Simulation summary

AgCrS2 (11-20) surface (space group R3m, #160), 7.1 Å film / DFT (PBE) / maximum site-projected spin moment: 2.697 μ_B